Q: What does HSE06 give for a vacancy on the N sublattice neighboring Ge incorporated on the Al sublattice in wurtzite AlN in P6₃mc (charge -3, spin 1/2, about Cs symmetry, nucleus: N with 4 Al at 1.88 to 1.92 Å, 3.76 Å from the atom with the most spin, mean of 2 alike)?
A: The atomic p spin population ρp (PAW sphere) is 0.021 electrons.

Task: estimate the HSE06 result for O on a lattice site neighboring Mg on a lattice site in C in Fd-3m (charge +2, spin 1, about C3v symmetry, nucleus: O with 3 C at 1.58 Å and 1 Mg at 1.77 Å, part of the defect, 3.03 Å from the atom with the most spin).
Answer: atomic p spin population ρp (PAW sphere) 0.003 electrons

Task: estimate the HSE06 result for Hf on Al's site next to Mg on Al's site in theta-Al2O3 in C2/m (charge +1, spin 1/2, on the Al site with 6 O at a mean 1.93 Å and the Al site with 6 O at a mean 1.93 Å, about C1 symmetry, nucleus: O with 3 Al at 1.76 to 1.89 Å, 2.93 Å from the atom with the most spin) (remark: HSE06, which gave the structure, may spread the hole too far).
Answer: atomic p spin population ρp (PAW sphere) 0.034 electrons

Task: estimate the HSE06 result for interstitial H neighboring Ge incorporated on the Y sublattice in cubic Y₂O₃ in Ia-3 (charge -1, spin 1/2, on the Y site with 6 O at a mean 2.28 Å, about C1 symmetry, nucleus: O with 1 Ge at 1.92 Å and 3 Y at 2.23 to 2.39 Å, 1.92 Å from the atom with the most spin) (remark: this charge is never the stable one).
Answer: atomic p spin population ρp (PAW sphere) 0.032 electrons